PbSi6C4Ge3 [R3m], on the lattice of SnSi6C4Ge3
functional: PBE
average nearest-neighbor distance ⟨d_NN⟩: 2.093 Å
average distance from the Pb site to its 10 nearest neighbors: 3.208 Å

WC-type niobium(III) nitride [P-6m2, no. 187], (0001) plane strained biaxially by -2.4%, remaining dimensions unchanged
functional: PBE
average nearest-neighbor distance ⟨d_NN⟩: 2.204 Å
minimum first-shell distance around Nb: 2.204 Å
distance from Nb to its farthest first-shell neighbor: 2.204 Å

Li₂TaVO₆ (lithium tantalum vanadium oxide) [R-3, no. 148], fixed Li₂TaAsO₆ cell
functional: PBE
average nearest-neighbor distance ⟨d_NN⟩: 1.905 Å
average distance from the V site to its 6 nearest neighbors: 1.876 Å

Sr₂RhO₂S₂ [Imm2, no. 44], +1.5% [001] uniaxial strain, lateral dimensions fixed
functional: PBE
average nearest-neighbor distance ⟨d_NN⟩: 2.306 Å
minimum first-shell distance around S: 2.354 Å
distance from S to its farthest first-shell neighbor: 2.649 Å

Ni₄N (tetranickel nitride) [P-43m, no. 215], (001) plane strained biaxially by +2%, remaining dimensions unchanged
functional: PBEsol
average nearest-neighbor distance ⟨d_NN⟩: 1.748 Å
minimum first-shell distance around Ni: 1.748 Å
distance from Ni to its farthest first-shell neighbor: 1.748 Å

BaSrHf₂O₆ (barium strontium hafnium oxide) [P4/mmm, no. 123], (001) plane strained biaxially by +3%, remaining dimensions unchanged
functional: PBEsol
average nearest-neighbor distance ⟨d_NN⟩: 2.262 Å
minimum first-shell distance around O: 2.037 Å
distance from O to its farthest first-shell neighbor: 2.125 Å

Ni4AgCuSn2 [Pm], +4.5% shear strain between [001] and [010]
functional: PBEsol
average nearest-neighbor distance ⟨d_NN⟩: 2.561 Å
minimum first-shell distance around Sn: 2.578 Å
distance from Sn to its farthest first-shell neighbor: 2.820 Å

RuAs2 [Pnnm], on the lattice of RuP2
functional: PBEsol
average nearest-neighbor distance ⟨d_NN⟩: 2.302 Å
average distance from the As site to its 4 nearest neighbors: 2.338 Å